an O vacancy near the interface of amorphous La2O3 on amorphous SiO2, 6.0 Å into the amorphous SiO2 from interface 1
functional: HSE06
remark: one site in one model; this method missed its lab check
+2/0 trap level above the valence band edge of amorphous La2O3: 0.30 eV

oxygen vacancy near the a-La2O3/a-HfO2 interface, 1.3 Å deep in the a-HfO2 layer measured from interface 1, bonded to 3 Hf and 1 La
functional: HSE06
remark: one site in one model; a metastable level; the glass itself may hold the carrier; not converged with the cell's size; this method missed its lab check
-1/-2 trap level above the valence band edge of amorphous La2O3: 4.14 eV
separation between the amorphous La2O3 conduction-band edge and the -1/-2 trap level, E_C − E_t: 0.59 eV
-1/-2 trap level above the valence band edge of amorphous HfO2: 4.82 eV
separation between the amorphous HfO2 conduction-band edge and the -1/-2 trap level, E_C − E_t: 0.74 eV